First-principles data

Compound, Symmetry, System, Functional, Remark, Result, lab value
beta-brass (CuZn), Pm-3m, -1.5% biaxial strain in the (111) plane, PBEsol, without LO-TO splitting, top zone-centre optical mode 228 1/cm, -
V2C, P-3m1, -, HSE06, -, ΔEf -0.65 eV/atom, V2C (phase not stated): formation enthalpy -35.4 kcal/mol (298 K)
CsRb3Gd4S8, R-3m, -, HSE12, -, orientationally averaged effective hole mass (harmonic average) 0.530 m0; polycrystalline shear modulus in the Voigt-Reuss-Hill approximation 26.87 GPa; isotropic Young's modulus in the Voigt–Reuss–Hill (VRH) scheme 66.95 GPa; stiffness matrix element C11 86.82 GPa; stiffness matrix element C12 24.04 GPa; stiffness matrix element C13 23.65 GPa, -
Cd2Mn2SSe3, P1, +2.4% strain applied along the [001] axis, r²SCAN, -, atomic volume 26.2 A^3/atom, -
IrSb, Fm-3m, -, PBEsol, -, polycrystalline P-wave velocity 4.090 km/s; vt (polycrystal) 1.790 km/s; θD^el 223.8 K, -
In2AlGa5P6Bi2, Pm, -, PET-MAD-S 1.6 (machine-learned potential), -, lowest optical phonon frequency at Γ (imaginary shown as negative) 30.08 1/cm, -
Fe3Ir2PdNi6, Pmm2, -, TM, -, total magnetic moment per atom 1.15 Bohr magnetons per atom, -
Sc2Pt8P, P4/mmm, at 4.5 GPa, PBEsol, -, average DOS within approximately ±0.4 eV of the Fermi level 0.373 states/eV per atom, -
CBr3F, Pnma, external pressure of 6 GPa, LDA, without LO-TO splitting, top zone-centre optical mode 1025 1/cm, -
SrPdFeP2, F222, using the SrPdFeAs2 cell parameters, r²SCAN, -, total magnetic moment per atom 0.00 Bohr magnetons per atom, -
Ga3Y4BN8, P3m1, -, PBEsol, -, atomic volume 14.0 A^3/atom, -
Ca2FeO3Br, P4/nmm, -, r2SCAN+D3(BJ), not the ground state, atomic volume 15.3 A^3/atom, -